- Li2CaSiO4 (space group I-42m), Ge substituting for Si, 1 in 4: r2SCAN+SOC substitutional energy 3.76 eV
- Cd3SSe2 (space group P-3m1), Al at the Cd position (next to 6 Se), site fraction 1/12: PET-OMAD-S (machine-learned potential) substitutional energy -0.58 eV
- BiCuOTe (space group P4/nmm), Sb at the Te position, site fraction 1/8: DFT-PBE (remark: doubtful) substitutional energy 0.61 eV
- Zr2GeSiO8 (space group I-4), Bi substituting for Zr (site 1 of 2), 1 in 4: DFT-PBE substitutional energy 8.11 eV